First-principles data

Fe2PdSe4 (C2/m) by DFT-r2SCAN → mean Bader basin volume (Fe) 10.9 Å³, mean Bader basin volume (Pd) 16.4 Å³, mean Bader basin volume (Se) 23.8 Å³
Na3Pa2NpSe6 (C2/m) by r2SCAN+rVV10 → mean Bader basin volume (Na) 9.4 Å³, mean Bader basin volume (Pa) 22.9 Å³, mean Bader basin volume (Np) 21.9 Å³, mean Bader basin volume (Se) 35.6 Å³
CuMg30NiO32 (P4/mmm) by r2SCAN+U → mean Bader basin volume (Cu) 8.7 Å³, mean Bader basin volume (Mg) 4.4 Å³, mean Bader basin volume (Ni) 8.7 Å³, mean Bader basin volume (O) 13.9 Å³
Cd3In (Pm-3m) by DFT-r2SCAN → mean Bader basin volume (Cd) 22.3 Å³, mean Bader basin volume (In) 24.1 Å³
KTl2Sb (Cmcm) by r2SCAN+rVV10 → mean Bader basin volume (K) 22.7 Å³, mean Bader basin volume (Tl) 36.4 Å³, mean Bader basin volume (Sb) 39.3 Å³
Th3SnC (Cmcm) by DFT-r2SCAN → mean Bader basin volume (Th) 26.8 Å³, mean Bader basin volume (Sn) 34.4 Å³, mean Bader basin volume (C) 16.5 Å³
PtBeSi (Pnma) by DFT-r2SCAN → mean Bader basin volume (Pt) 25.1 Å³, mean Bader basin volume (Be) 2.1 Å³, mean Bader basin volume (Si) 12.5 Å³
ScNi6Ge6 (Immm) by DFT-r2SCAN → mean Bader basin volume (Sc) 10.7 Å³, mean Bader basin volume (Ni) 11.5 Å³, mean Bader basin volume (Ge) 15.4 Å³
LaEuBr4 (C2/c) by r2SCAN+rVV10 → mean Bader basin volume (La) 22.8 Å³, mean Bader basin volume (Eu) 21.0 Å³, mean Bader basin volume (Br) 35.2 Å³
FrCoAmSe3 (Cmcm) by r2SCAN+rVV10 → mean Bader basin volume (Fr) 42.1 Å³, mean Bader basin volume (Co) 14.3 Å³, mean Bader basin volume (Am) 20.4 Å³, mean Bader basin volume (Se) 35.6 Å³
Sr2Mg3Ag (R-3m) by DFT-r2SCAN → mean Bader basin volume (Sr) 23.6 Å³, mean Bader basin volume (Mg) 27.3 Å³, mean Bader basin volume (Ag) 45.1 Å³
Ba2In6Sn (P-3m1) by DFT-r2SCAN → mean Bader basin volume (Ba) 29.5 Å³, mean Bader basin volume (In) 30.0 Å³, mean Bader basin volume (Sn) 32.8 Å³